Computed values

HSE06 gives a complex of a Mg dopant on a Zn site and a W dopant on an In site in Ga1 In1 O4 Zn1 [P2/m, no. 10] (Ga and Zn ordered in rows, charge +1, spin 1, on the In site with 6 O at a mean 2.19 Å, about C1 symmetry, nucleus: Zn with 4 O at 1.96 to 2.04 Å, 3.55 Å from the atom with the most spin) (remark: sensitive to the k-mesh; the isotropic part lacks core polarization) a smallest-magnitude principal value of the ⁶⁷Zn hyperfine tensor of 2.72 MHz, a principal component of A(⁶⁷Zn) with the second-largest absolute value of 2.78 MHz and a zinc-67 hyperfine interaction along the principal axis of strongest coupling of 3.27 MHz.